formula, symmetry, system, theory, remark, calculated band gap [eV], expt.
TiW2NbSi4, Pmm2, -, LDA, -, 0.0, -
ordered AgGaTe0.5Se1.5, #42, -, GGA-PBE, -, 0.0, -
MoSeTe, Pm, "+1.6% biaxial strain in the (001) plane, other dimensions held", HSE06@PBE, -, 1.0, -
Fe3 Sn1, #221, keeping the Fe3Ga lattice, revTPSS, -, 0.0, -
ordered In0.125Al0.875N, #6, keeping the GaAl7N8 lattice, GGA-PBE, -, 2.7, -
6R-lead diiodide, #166, -, GW (G0W0@PBEsol), -, 3.1, PbI2 (P-3m1): band gap = 2.4 eV (approximate)
MnPtTe2, Pmma, -1% uniaxial strain along [100], r²SCAN, doubtful: it relaxed to a cell whose proportions differ from the given one's by over 8%, 0.0, -
ordered In0.25Ga0.25Al0.5Sb, #156, "(0001) biaxial strain, ε = -2%", GGA-PBE, doubtful: the gap is so narrow that the bands may be crossed or inverted, 0.1, -
titania(B), #12, -, HSE, -, 4.3, "band gap = 3.0 eV (TiO2 (B), n-type)"
ordered Sn0.2Si0.8C, #156, -, HSE06@PBE, -, 1.5, -
B1 rubidium fluoride, -, -, GGA-PBE, -, 5.5, band gap = 10.35 eV (NaCl structure)
In3GaTeSe3, Pm, "-2.25% biaxial strain in the (001) plane, other dimensions held", PBE0@PBE, -, 1.9, -
B1 lead(II) telluride, -, -, LDA, -, 0.6, "band gap = 0.29 eV (NaCl type, at L)"
ordered Sn0.1Ge0.1Si0.8C, #6, sheared by +5.4% between the [001] and [010] axes, HSE06@PBE, -, 1.8, -
RbZnScN2, P-4m2, -, B3LYP, -, 2.1, -
Sr2SnNbO6, P4/mmm, at 9 GPa, r²SCAN, -, 0.0, -